DFT results

compound  space group  functional  volume per atom [Å3/atom]
C16H12MnN8  C2/c  r²SCAN+rVV10  11.1
Ba6Bi2SbAs  P21/c  r²SCAN+rVV10  46.6